Within rev-vdW-DF2, the bond scission of adsorbed CCCCHO that gives CCCCO* and H* on ruthenium (10-11) is found to have a d(C–H) at the transition state for the bond being cleaved of 1.46 Å, a rigid-slab imaginary frequency at the first-order saddle point, given as a positive number of 498 cm^-1, a net adsorbate charge at the transition state from Bader analysis of -1.12 e and a change in forward activation energy on including zero-point energy of -0.16 eV. Within rev-vdW-DF2, the reaction cyclo[C(CHCH3)CHCHCHCH]* + O* → cyclo[C(CHCH2)CHCHCHCH]* + OH* on Ir(211) is found to have a d(C–H) at the transition state for the bond being cleaved of 1.37 Å, a r(H···O) of the newly forming bond in the transition structure of 1.23 Å, a rigid-slab imaginary frequency at the first-order saddle point, given as a positive number of 1406 cm^-1, a net adsorbate charge at the transition state from Bader analysis of -0.66 e and a change in forward activation energy on including zero-point energy of -0.14 eV. Within rev-vdW-DF2, the reaction Rh(C2H4)2(Cp)* → Rh(cyclo[CCHCHCHCH])(C2H4)2* + H* on Rh(111) precovered with 5.1 H per nm² (1.57 nm² cell) is found to have a d(C–H) at the transition state for the bond being cleaved of 1.56 Å, a rigid-slab imaginary frequency at the first-order saddle point, given as a positive number of 743 cm^-1, a net adsorbate charge at the transition state from Bader analysis of 0.07 e and a change in forward activation energy on including zero-point energy of -0.12 eV. Within rev-vdW-DF2, the bond scission of adsorbed CH2C(O)CHC(CH2)O that gives CH2C(O)CHC(CH)O* and H* on molybdenum (111) is found to have a d(C–H) at the transition state for the bond being cleaved of 1.63 Å, a rigid-slab imaginary frequency at the first-order saddle point, given as a positive number of 1079 cm^-1, a net adsorbate charge at the transition state from Bader analysis of -2.10 e and a change in forward activation energy on including zero-point energy of -0.17 eV.